Calculated properties

* K3NdY2Se6 in C2/m: r²SCAN+rVV10 electron density of states mass 1.4 m_e, effective density of conduction states at 300 K 4.1e+19 per cm³, distance to the next conduction band 0.36 eV, hole mass 0.73 m_e, hole density of states mass 1.4 m_e, effective density of valence states at 300 K 4.1e+19 per cm³
* Sc3Ga5 in Pnma: r2SCAN electrons per atom (filled shells, Sc 3d) 1.9, band centre from the Fermi level (filled shells, Sc 3d) -1.73 eV, electrons per atom (filled shells, Ga 4s) 1.1, band centre from the Fermi level (filled shells, Ga 4s) -6.41 eV, electrons per atom (filled shells, Ga 4p) 2.3, band centre from the Fermi level (filled shells, Ga 4p) -3.10 eV
* FeRhO4 in P2_1/c, no. 14: r²SCAN+U electrons per atom (filled shells, Fe 3d) 5.6, band centre from the Fermi level (filled shells, Fe 3d) -6.30 eV, electrons per atom (filled shells, Rh 4d) 6.8, band centre from the Fermi level (filled shells, Rh 4d) -3.82 eV, electrons per atom (filled shells, O 2p) 4.9, band centre from the Fermi level (filled shells, O 2p) -3.65 eV
* CaRu2O6 in P-31m, no. 162: r2SCAN shear modulus 49.3 GPa, Young's modulus 129 GPa, Poisson ratio 0.31, density 4.94 g/cm³, hydrostatic bulk modulus 97.6 GPa, universal anisotropy index 0.80
* La2Pd3CuP4 in P-4m2, no. 115: r2SCAN absorption of a small sphere in water (400 to 700 nm) 15 μm²/μm³, absorption of a small sphere in water (700 to 1350 nm) 8.9 μm²/μm³
* Tl3MoF6 in R-3m: r²SCAN+U shifted to the HSE06 gap refractive index at long wavelengths 1.95, electronic permittivity 3.78, refractive index at 589 nm 2.03, birefringence at long wavelengths 0.004, birefringence at 589 nm 0.009, onset of direct absorption at 1 per μm 2.84 eV
* K3Pm2TmSe6 in C2/m: r²SCAN+rVV10 electron mass (along b) 0.47 m_e, electron mass (along a) 0.47 m_e, electron mass (normal to the ab plane) 0.73 m_e
* C15H12BrN3O in P2_1, no. 4: r²SCAN+rVV10 mean electron mass 8.70 electron masses
* Cr2VSe4 in C2/m, no. 12: r2SCAN distance to the next valence band of its spin 0.33 eV
* Pm3OSF5 in Pm, no. 6: r²SCAN shifted to the HSE06 gap (remark: 4f levels left out) onset of direct absorption at 1 per μm 4.97 eV, calculated onset above band gap 0.30 eV, onset of direct absorption at 10 per μm 5.15 eV, direct absorption at 589 nm 0.00 per μm, efficiency of an ideal solar cell 0.5 μm thick by direct absorption 0.0 %
* Ta3WRu2 in Imma, no. 74: r2SCAN states at Fermi level with spin-orbit coupling 0.55 per eV per atom, cohesive energy with spin-orbit coupling 7.41 eV/atom
* Ca3B2N4 in Immm: r²SCAN shifted to the HSE06 gap refractive index at 589 nm (along a) 1.96, refractive index at 589 nm (along b) 2.01, refractive index at 589 nm (along c) 2.31